Simulation summary

When the gas-phase electron-impact dissociative ionization BCl(NH2) + e⁻ → Cl⁺ + B(NH2) + 2e⁻ is calculated with PBE0-D3(BJ)//ωB97X-D3(BJ) (remark: not checked against measurements), the thermochemical threshold energy at 0 K is 17.00 eV.
When the reaction ethanedithiol → C2H5S2* + H* (by S-H scission; ethanedithiol = 1,2-ethanedithiol) on bare Ru(0001) (1.01 nm² cell, gas at 10 Pa) is calculated with transition-state theory on rev-vdW-DF2//r2SCAN+rVV10 (remark: this method missed its lab check on sticking probabilities; an upper limit; no saddle was found), the log10 of the net rate per site in s⁻¹, ignoring competing reactions (150 °C) is 4.4, the log10 of the net rate per site in s⁻¹, ignoring competing reactions (250 °C) is 4.4, the log10 of the net rate per site in s⁻¹, ignoring competing reactions (350 °C) is 4.3 and the log10 of the net rate per site in s⁻¹, ignoring competing reactions (450 °C) is 4.3.
We ran harmonic transition-state theory on RPBE//rev-vdW-DF2 on H2* dissociation to 2 H* on acac/Ir(111) at 3.1 acac/nm² (1.61 nm² cell, acac: acetylacetonate) (remark: an adsorbed state may be short-lived; only a state on top of the layer, and a chemisorbed one may have been missed; it may split as it lands; the layer has a lower arrangement that the search missed; the search may have missed a lower arrangement of the layer; no saddle, as the path falls straight to the products) and found that its log10 of the forward rate constant in s⁻¹ (200 °C) is 8.5, its log10 of the forward rate constant in s⁻¹ (300 °C) is 8.8 and its log10 of the forward rate constant in s⁻¹ (400 °C) is 9.0.
We ran RPBE + a wind-force scattering model on the exchange of a host Nb atom with a neighboring Nb vacancy in hexagonal NbSi2 (P6222) (3.25 Å jump with fractional vector 0.5, 0, -0.33) (remark: the same calculation in r2SCAN missed its lab check; its sign is often wrong in transition metals) and found that its electron-wind coefficient K, the wind's effective charge times the resistivity (negative if pushed along the electron flow) (current along the jump) is -358 μΩ cm.
When the vapor-phase ligand metathesis of MoBr4 with Al(CH3)2Cl giving MoBr3Cl and Al(CH3)2Br is calculated with r2SCAN-D4//ωB97X-D3(BJ) (remark: not checked against measurements), the reaction enthalpy at 298 K is 8.0 kJ/mol.
We ran ωB97M(2)//PBE0-D3(BJ) on the gas-phase reaction IrF6 + SiH4 → IrHF5 + SiH3F (remark: not checked against measurements) and found that its reaction enthalpy at 298 K is -127.9 kJ/mol.
When the etch step (*Ge)GeF3 + HF(g) → *GeH + GeF4(g) (HF breaking the last Ge-Ge back bond; once the site has reacted with 2 HF) on Si0.5Ge0.5(100) 2×1 with a single H bonded to each dimer atom (1.22 nm² cell) is calculated with transition-state theory on ωB97M-V//r2SCAN+rVV10 with a CCSD(T) cluster correction (remark: r2SCAN+rVV10 missed its lab check on barriers; a lower path may exist; one random arrangement of the alloy), the log10 of the rate of crossing the barrier in s⁻¹ (from the gas at 1 Torr, per free site, 25 °C) is -32.1, the log10 of the rate of crossing the barrier in s⁻¹ (from the gas at 1 Torr, per free site, 250 °C) is -17.2, the log10 of the rate of crossing the barrier in s⁻¹ (from the gas at 1 Torr, per free site, 600 °C) is -9.2, the log10 of the rate constant of crossing the barrier in s⁻¹ (from the adsorbed state, 25 °C) is -27.8, the log10 of the rate constant of crossing the barrier in s⁻¹ (from the adsorbed state, 250 °C) is -10.7 and the log10 of the rate constant of crossing the barrier in s⁻¹ (from the adsorbed state, 600 °C) is -1.6.
When a threefold-coordinated Si atom (O_3≡Si•) near the interface of SiO2 on Si(001) (model 3) (3.6 Å into the amorphous SiO2 from interface 2, Fermi level at the VBM of Si, against H2 molecules) is calculated with r²SCAN (remark: one site in one model; a lower electronic state wasn't relaxed; not checked against measurements), the formation energy from the H-passivated site (charge -1) is 3.34 eV.
When an O atom (bonded to 2 In, 1 Ga and 1 Zn; 2.79 Å from the defect) at an O vacancy holding one H (charge -1; as H on metal; the missing O was bonded to 1 Ga and 2 Zn; nearest metals In at 1.6 Å, In at 1.8 Å, Zn at 1.9 Å, Zn at 3.5 Å and In at 3.6 Å) in non-crystalline In–Ga–Zn oxide with [In]:[Ga]:[Zn] = 5:1:3 is calculated with LAK on r2SCAN geometries (remark: such values missed their lab check; a learned potential made the glass; it may ionize in a larger cell; metals trap two of the electrons, and in HSE06 such forms are almost never as stable as charge +1), the quadrupole coupling C_Q of ¹⁷O is 3.27 MHz.
We ran r2SCAN + T-matrix on the B_{i} defect in diamond-cubic Ge (Fd-3m) (charge +1) (remark: not checked against measurements) and found that its resonant phonon-scattering frequency is 4.0 THz.
When the Zr_{Mo} defect in rhombohedral MoS2 is calculated with r2SCAN+rVV10, the Bader charge of the Zr atom (defect charge -1) is 1.88 e and the Bader charge of the Zr atom (defect charge -2) is 1.85 e.
When the gas-phase dissociation SnMeBr2 → SnMeBr + Br is calculated with r2SCAN-D4//ωB97X-D3(BJ) (remark: not checked against measurements), the bond dissociation energy at 0 K is 2.22 eV.
When the gas-phase dissociative ionization e⁻ + SiOBr → SiO + Br⁺ + 2 e⁻ is calculated with ωB97M-V//ωB97X-D3(BJ) (remark: not checked against measurements), the thermochemical threshold energy at 0 K is 12.75 eV.
We ran LAK on r2SCAN geometries on an O atom (bonded to 2 In and 1 Ga at 1.83 to 2.15 Å) in In-Ga-O in the amorphous phase (In:Ga at. ratio 1:1) (defect-free, quenched sample 3) (remark: such values missed their lab check; a learned potential made the glass) and found that its quadrupole coupling C_Q of ¹⁷O is 4.30 MHz.
When Cl on O's site in amorphous In-Zn oxide (In:Zn = 2:1) (at an O site originally bonded to In at 2.10 Å, In at 2.18 Å, In at 2.26 Å, In at 2.26 Å, Fermi level at the conduction band minimum, against ½Cl2 and ½O2) is calculated with HSE (remark: a learned potential made the glass; not checked against measurements; one site in one model; the ion has left its site, so it's more like an interstitial near a neutral vacancy), the formation energy (charge -1) is 2.77 eV.
When Rh_3 on the (101) face of α-cristobalite SiO2, single silanol number 4.9 OH/nm² (lowest form found, unreacted with the surface) is calculated with r2SCAN+rVV10 (remark: this method missed its lab check; may include a change of the surface itself; rests on an intact structure that is metastable against reacting with the surface), the binding energy per atom against isolated adatoms (positive if bound) is 1.21 eV and the energy to detach one atom as an isolated adatom is 2.30 eV.
We ran PBE0-D3(BJ) on the gas-phase reaction BiCl2(OEt) → BiCl2 + OEt (remark: not checked against measurements) and found that its bond dissociation enthalpy at 298 K is 238.8 kJ/mol and its reaction entropy at 298 K and 1 bar is 185 J/(mol K).
We ran harmonic transition-state theory on RPBE//rev-vdW-DF2 on the bond-breaking step that turns adsorbed CH3N(CH)CH2CH2N(CH3)CH3 into adsorbed CH3N(CH)CH2CH2N(CH2)CH3 plus hydrogen adatom on Al/Co-terminated CoAl(110) and found that its log10 of the forward rate constant in s⁻¹ (200 °C) is -1.1, its log10 of the forward rate constant in s⁻¹ (300 °C) is 1.1, its log10 of the forward rate constant in s⁻¹ (400 °C) is 2.7 and its log10 of the backward rate constant in s⁻¹ (300 °C, per site at unit coverages) is 5.5.
When orthorhombic Ni5Al3 (Cmmm) (with the a axis shorter than b) is calculated with RPBE + Boltzmann transport (remark: the same calculation in r2SCAN missed its lab check), the phonon-limited resistivity at 373 K (along a) is 17.3 μΩ cm, the phonon-limited resistivity at 373 K (along b) is 26.4 μΩ cm, the phonon-limited resistivity at 373 K (along c) is 16.6 μΩ cm and the phonon-limited resistivity at 373 K (averaged over directions) is 19.2 μΩ cm.
When an In atom (neighbours O at 2.09, 2.09, 2.10, 2.19 and 2.51 Å; nearest metal Zn at 3.16 Å; 4.92 Å from the defect) at an O vacancy (charge +1; the missing O was bonded to 2 In and 2 Zn; nearest metals In at 2.0 Å, Zn at 2.1 Å, In at 2.5 Å, Zn at 2.6 Å and Zn at 3.4 Å) in In-Zn-O in the amorphous phase (In:Zn at. ratio 1:5) is calculated with LAK on r2SCAN geometries (remark: not checked against measurements; a learned potential made the glass; it may ionize in a larger cell; the isotropic part lacks core polarization; this form is never the stable one in HSE06), the isotropic ¹¹⁵In hyperfine coupling is 71.8 MHz, the principal ¹¹⁵In hyperfine value (smallest in size) is 70.8 MHz, the principal ¹¹⁵In hyperfine value (middle in size) is 70.8 MHz and the principal ¹¹⁵In hyperfine value (largest in size) is 73.8 MHz.
We ran LC-ωPBE-D3(BJ)/SMD//B3LYP-D4 with no outer waters on the aqueous conversion of [Ce(C2HO4)(H2O)7]²⁺ (capped square antiprismatic, doublet, ligand bound by 2 carboxyl O, protonated at carboxyl O) to [Ce(C2HO4)(H2O)8]²⁺ (tricapped trigonal prismatic, doublet, ligand bound by 1 carboxyl O, protonated at carboxyl O) (balanced by liquid water; ligand, in any protonation state: oxalate) (remark: not checked against measurements) and found that its standard Gibbs energy change at 25 °C is 14.9 kJ/mol.
We ran vdW-DF2 on MeSH adsorbed on TiN(111), with a full layer of O in the places of the next N (coverage 1.08 per nm², intact) (remark: not checked against measurements; the slab relaxes otherwise than in r2SCAN+rVV10; an idealized termination) and found that its adsorption energy (negative if bound) is -0.80 eV.
When the transition state of the gas-phase reaction Si(CH3)3(N(CH3)2) + Si(OH)2(OSiH3)2 → Si(CH3)3(OSi(OH)(OSiH3)2) + HN(CH3)2 (singlet path; second reactant: a molecular model of a geminal silanol; surface modeled: silica) is calculated with ωB97X-D3(BJ), the Si-N distance (breaking bond) is 1.90 Å, the Si-N Mayer bond order (breaking bond) is 0.75, the H-O distance (breaking bond) is 1.69 Å, the H-O Mayer bond order (breaking bond) is 0.11, the Si-O distance (forming bond) is 2.34 Å and the Si-O Mayer bond order (forming bond) is 0.28.
When an O atom (bonded to 1 In, 1 Ga and 2 Zn; 3.62 Å from the defect) at an O vacancy (charge +2; the missing O was bonded to 2 Ga and 1 Zn; nearest metals Ga at 1.6 Å, Zn at 1.9 Å, Zn at 2.5 Å, Ga at 2.8 Å and Zn at 3.1 Å) in a-InGaZnO4 is calculated with LAK on r2SCAN geometries (remark: such values missed their lab check; a learned potential made the glass; includes a lasting rearrangement of the glass), the quadrupole coupling C_Q of ¹⁷O is -1.88 MHz.
We ran RPBE on r2SCAN geometries on Co on N's site in Ta2N (P-31m) (the lowest of the inequivalent sites, rich limits set by the pure elements or spontaneous vacancies, ignoring other compounds) (remark: not checked against measurements) and found that its solution energy (Ta-rich, Co from bulk Co) is 2.58 eV and its solution energy (N-rich, Co from bulk Co) is 4.93 eV.
We ran a collision-limit estimate on r2SCAN-D4//PBE0-D3(BJ) on the gas-phase reaction SnCl3(hmds) → SnCl3 + hmds (hmds: bis(trimethylsilyl)amido) (remark: not checked against measurements) and found that its log10 of an upper bound on the high-pressure rate constant in s⁻¹ (200 °C) is -11.4, its log10 of an upper bound on the high-pressure rate constant in s⁻¹ (300 °C) is -5.7 and its log10 of an upper bound on the high-pressure rate constant in s⁻¹ (400 °C) is -1.7.
When C on O's site in β-Ga2O3 (C2/m) (charge +1, spin 1/2, on the O site with 3 Ga at a mean 1.87 Å, about Cs symmetry, nucleus: C with 1 O at 1.45 Å and 3 Ga at 1.97 to 2.27 Å, part of the defect and with the most spin) is calculated with HSE (remark: this charge is never the stable one), the principal ¹³C hyperfine value (smallest in size) is 23.1 MHz, the principal ¹³C hyperfine value (middle in size) is 27.9 MHz, the principal ¹³C hyperfine value (largest in size) is 207 MHz and the core-polarization part of the isotropic ¹³C hyperfine coupling is -68.4 MHz.
When an O atom (bonded to 3 Al at 1.78 to 1.89 Å; 2.9 Å from the defect's centre; 5.3 Å into the amorphous Al2O3 from the interface) at an O vacancy with added Cl (charge +1; 5.2 Å into the amorphous Al2O3 from the interface) in a stack of a-Al2O3/a-InGaZnO4 stack is calculated with r2SCAN ΔSCF on HSE06 geometries (remark: atoms' shifts narrowly missed their lab check; one small model of the interface), the core-level O 1s binding-energy shift (relative to the same atom without the defect) is 0.71 eV.
When a Ru atom (bonded to 4 O) of intact adsorbed RuO4 on Mo(110) (clean surface) (coverage 0.89 per nm²) is calculated with r2SCAN ΔSCF on r2SCAN+rVV10 geometries (remark: its lab check passed, but had no case like this; partly dissociated, with a bond stretched by over 18%; its calibration, in a metal, may not carry over; at best metastable, as a reacted form is lower; less sure for a transition metal in a compound), the core-level Ru 3d5/2 binding energy (from the Fermi level, calibrated to one measured line) is 281.05 eV.
When gaseous SiMe(NCO) (name: (isocyanato)(methyl)silicon) is calculated with ωB97X-D3(BJ), the Hirshfeld charge on the Si atom is 0.31 e, the Hirshfeld charge on the methyl ligand is -0.09 e and the Hirshfeld charge on the isocyanato ligand is -0.21 e.
When the reaction Hf(NMe2)4 → Hf(NMe2)3* + NMe2* (dissociative adsorption) on bare hexagonal La2O3(0001) (1.20 nm² cell) is calculated with rev-vdW-DF2//r2SCAN+rVV10 (remark: r2SCAN+rVV10 missed its lab check on barriers; the saddle may be that of another motion), the activation barrier (from the adsorbed state) is 0.92 eV, the transition-state energy (relative to the separated reactants) is -1.22 eV, the reverse barrier is 0.04 eV and the overall barrier (largest rise from any state to a later one) is 0.92 eV.
When an unsupported 8-cation-layer Hf0.5Zr0.5O2 (112) slab cleaved from the tetragonal P42/nmc phase (indexed on a 3.6 × 3.6 × 5.2 Å cell, Hf and Zr in alternate planes, with 1 HF taken up on each face per 37 Å² cell) is calculated with r2SCAN+rVV10 (remark: not checked against measurements), the energy of the crystal that it was cut from relative to the bulk monoclinic (P21/c) phase is 94.9 meV per cation.